Calculated properties

| Crystal | System | Method | Remark | Result |
|---|---|---|---|---|
| MoOI$_3$ surface species on an MoSi$_2$(112) slab (tetragonal, Si-terminated) | - | r2SCAN+rVV10//rev-vdW-DF2 | the same calculation in rev-vdW-DF2 missed its lab check; some starts fell apart, so it may be short-lived | E$_{ad}$ (negative = bound) -4.38 eV; formation energy relative to Mo(s), HI(g), H$_2$O(g) and H$_2$(g) -5.21 eV |
| the hcp Ru(0001) / C40 TaSi2(0001) junction | listed from the bottom up, matched at 3:1 surface cells, strained by up to 1%, close-packed rows parallel | RPBE | the same calculation in r2SCAN missed its lab check; an idealized interface | work of adhesion between lower ruthenium and upper TaSi$_2$ 4.58 J/m2 |
| peroxide state of self-trapped holes (charge +2) in amorphous In-Zn oxide with cation ratio In:Zn = 1:5 | on atoms within a few Å of an O site at the top of the valence band, originally bonded to Zn at 1.90 Å, Zn at 1.98 Å, Zn at 1.98 Å, Zn at 2.18 Å, Zn at 2.29 Å | r2SCAN | a learned potential made the glass; not checked against measurements, and a related check on crystals missed; one site in one model; the holes would rather be in the valence band | charge-state transition level (+2/0) under the CBM 1.16 eV; charge-state transition level (+2/0) referenced to the VBM -0.30 eV |
| perovskite cell of 8 BaTiO$_3$ units with 2 of its titanium atoms replaced by tin | single quasirandom supercell with Cm symmetry at zero stress | r2SCAN+rVV10 | not checked against measurements | Sn effective coordination number 6; maximum Sn displacement from the ideal position 0.04 Å; avg. bond distance for Ti 1.943 Å; smallest nearest-neighbor distance around Ti 1.839 Å; Ti effective coordination number 5; maximum Ti displacement from the ideal position 0.19 Å |
| rutile TiO2 | (001) film at -3% biaxial strain, space group P42/mnm, the ideal rutile cell's axes a ≤ b, single domain at 0 K and fixed strain | r2SCAN+rVV10 with its own Born charges and ε∞ | this method missed its lab check; undoped rutile TiO2 comes out much too soft | static ε$_r$ (E ∥ a) 146; static permittivity in the b direction 146; zero-frequency relative permittivity for E ∥ c 222 |
| aqueous-phase deprotonation [Al(C$_2$H$_5$NO$_2$)(OH)(H$_2$O)$_4$]²⁺ → [Al(C$_2$H$_4$NO$_2$)(OH)(H$_2$O)$_3$]⁺ + H⁺ + H$_2$O | ligand, in any protonation state: glycinate | LC-ωPBE-D3(BJ)/SMD//B3LYP-D4 with no outer waters and a literature proton hydration energy | the same calculation in ωB97M-V/SMD missed its lab check; the method's mean absolute error on like measurements is 4.1 log units | pKa (25 °C) 0.0 |
| RuAl(110)/TiN(111) CSL heterointerface (N-terminated TiN) with interstitial O | 1.64 nm² of interface per solute atom, surface cell ratio 13:21, relative rotation 11.3°, residual TiN strain 1.7% / -1.2% | r2SCAN | not checked against measurements; an idealized interface, with no sites tried inside the TiN; the host has moments that may be an artifact | ΔE$_{FS}$ of an interstitial solute, bulk RuAl site to TiN fracture surface (negative if bound) 0.17 eV |
| wurtzite GaN | Mn$_{Ga}$, total magnetic moment 2 μB for q = +2 and 3 μB for q = +1 | DD-r2SCAN | from an extrapolated curve; such barriers missed their lab check, and real ones can be far lower | E$_b$,n (classical, CC diagram, q = +2 before capture) 1.86 eV |